First-principles data

## LaPtAuIn (R3m)
PBEsol results
second-order elastic constant C13: 65.87 GPa
second-order elastic constant C33: 96.07 GPa
second-order elastic constant C44: 32.46 GPa
direction-averaged Drude plasma frequency: 5.286 eV
bare in-plane plasma frequency ω_p,ab: 5.849 eV
free-carrier plasma energy in the c direction: 3.925 eV

## ordered Mg0.8Zn0.2Se (R3m)
HISS results
second-order elastic constant C13: 34.34 GPa
second-order elastic constant C33: 93.87 GPa
second-order elastic constant C44: 16.58 GPa
ν_VRH: 0.335
polycrystalline P-wave velocity: 4.689 km/s
transverse sound velocity v_t of the polycrystalline aggregate: 2.334 km/s

## Cu4MnSe4 (I-42m)
PBEsol results
second-order elastic constant C13: 62.16 GPa
second-order elastic constant C33: 109.5 GPa
second-order elastic constant C44: 30.31 GPa
highest spin moment of any atom: 3.221 μB
ν_VRH: 0.339
polycrystalline P-wave velocity: 4.237 km/s

## Cu4ZrTe4 (I-42m)
PBEsol results
second-order elastic constant C13: 47.97 GPa
second-order elastic constant C33: 101.1 GPa
second-order elastic constant C44: 32.39 GPa
ν_VRH: 0.294
polycrystalline P-wave velocity: 3.916 km/s
transverse sound velocity v_t of the polycrystalline aggregate: 2.114 km/s

## WRu2Si (P4/mmm)
PBEsol results
second-order elastic constant C13: 240.1 GPa
second-order elastic constant C33: 450.8 GPa
second-order elastic constant C44: 165.1 GPa
ν_VRH: 0.289
polycrystalline P-wave velocity: 6.346 km/s
transverse sound velocity v_t of the polycrystalline aggregate: 3.458 km/s

## Sc5InN6 (P-3m1)
r2SCAN results
second-order elastic constant C13: 96.01 GPa
second-order elastic constant C33: 424.9 GPa
second-order elastic constant C44: 129.5 GPa
ν_VRH: 0.215
polycrystalline P-wave velocity: 8.969 km/s
transverse sound velocity v_t of the polycrystalline aggregate: 5.406 km/s

## BaRh (P63/mmc)
PBEsol results
second-order elastic constant C13: 36.89 GPa
second-order elastic constant C33: 152.5 GPa
second-order elastic constant C44: 9.61 GPa
ν_VRH: 0.360
polycrystalline P-wave velocity: 3.273 km/s
transverse sound velocity v_t of the polycrystalline aggregate: 1.532 km/s

## ScTiInAl (I4/mmm)
PBEsol results
second-order elastic constant C13: 66.83 GPa
second-order elastic constant C33: 140.5 GPa
second-order elastic constant C44: 80.19 GPa
highest spin moment of any atom: 0.748 μB
ν_VRH: 0.239
polycrystalline P-wave velocity: 5.655 km/s

## KSbS2 (P-3m1)
LDA results
second-order elastic constant C13: 28.81 GPa
second-order elastic constant C33: 81.88 GPa
second-order elastic constant C44: 26.45 GPa
ν_VRH: 0.276
polycrystalline P-wave velocity: 4.658 km/s
transverse sound velocity v_t of the polycrystalline aggregate: 2.592 km/s

## Gd2B (R-3m)
HSE06 results
second-order elastic constant C13: 23.05 GPa
second-order elastic constant C33: 64.25 GPa
second-order elastic constant C44: 25.31 GPa
highest spin moment of any atom: 7.271 μB
ν_VRH: 0.309
polycrystalline P-wave velocity: 3.147 km/s

## RbRhSe2 (R-3m)
PBEsol results
second-order elastic constant C13: 36.29 GPa
second-order elastic constant C33: 71.99 GPa
second-order elastic constant C44: 30.65 GPa
ν_VRH: 0.274
polycrystalline P-wave velocity: 4.027 km/s
transverse sound velocity v_t of the polycrystalline aggregate: 2.248 km/s

## Mo3PtSe8 (R-3)
PBEsol results
second-order elastic constant C13: 87.71 GPa
second-order elastic constant C33: 210.8 GPa
second-order elastic constant C44: 73.03 GPa
highest spin moment of any atom: 1.017 μB
ν_VRH: 0.290
polycrystalline P-wave velocity: 5.090 km/s

## TiPdS2 (P-6m2)
PBEsol results
second-order elastic constant C13: 71.47 GPa
second-order elastic constant C33: 427.1 GPa
second-order elastic constant C44: 15.85 GPa
direction-averaged Drude plasma frequency: 3.618 eV
bare in-plane plasma frequency ω_p,ab: 3.025 eV
free-carrier plasma energy in the c direction: 4.578 eV

## Hf2MoIn (P4/mmm)
PBEsol results
second-order elastic constant C13: 104.8 GPa
second-order elastic constant C33: 156.5 GPa
second-order elastic constant C44: 70.00 GPa
ν_VRH: 0.307
polycrystalline P-wave velocity: 4.193 km/s
transverse sound velocity v_t of the polycrystalline aggregate: 2.211 km/s

## Nb2Mn3Ge (R-3m)
PBEsol results
second-order elastic constant C13: 148.0 GPa
second-order elastic constant C33: 397.1 GPa
second-order elastic constant C44: 101.5 GPa
highest spin moment of any atom: 1.085 μB
ν_VRH: 0.309
polycrystalline P-wave velocity: 6.448 km/s

## Fe3Mo3Pt2 (R32)
PBEsol results
second-order elastic constant C13: 194.6 GPa
second-order elastic constant C33: 251.2 GPa
second-order elastic constant C44: 110.7 GPa
highest spin moment of any atom: 1.438 μB
ν_VRH: 0.348
polycrystalline P-wave velocity: 5.049 km/s